First-principles data

We ran r²SCAN on the N_{O}–Ti_{Hf} complex in baddeleyite-type hafnium oxide (q = +2, 3-coordinate O site, point group C1) and found that its nitrogen–oxygen bond distance in the defect center is 1.380 Å and its net spin magnetic moment is 1 μB.